Computed values

a-In–Ga–Zn–O with cation ratio In:Ga:Zn = 1:1:2, Zn atom (bonded to 4 O at 1.91 to 2.08 Å), defect-free, melt-quenched sample 4 / r²SCAN (remark: such values missed their lab check; a learned potential made the glass; the sign means little, as η is near 1) / ⁶⁷Zn quadrupole coupling C_Q (eQV_zz/h) -24.6 MHz / EFG tensor asymmetry 0.93
adsorbate-free W (110) facet, C atom (in C8H13Pt; bonded to H and 2 C) of reacted Pt(MeCp)Me3 (split into C8H13Pt (on W) and CH3 (on W)), adsorption density 0.88 nm⁻² / r²SCAN on r²SCAN+rVV10 geometries (remark: other products may be lower) / ground-state partial charge on C from Bader analysis -0.08 e / q_Bader(C) with the core hole (hole charge included) -1.24 e / number of electrons gained by the adsorbate on core-hole formation from Bader analysis, which overestimates the charge transfer 0.87